DFT results

Formula  Symmetry  System  expt.  Theory  Remark  Computed least direct gap [eV]
Dy4GaSbS9  Aea2  on the r2SCAN structure  band gap = 2.58 eV (orthorhombic)  B3LYP  4f levels left out  3.59
orthorhombic Ba2InSe5Sm  Cmc21  geometry optimized at the r²SCAN+rVV10 level  -  CAM-B3LYP  4f levels left out  4.48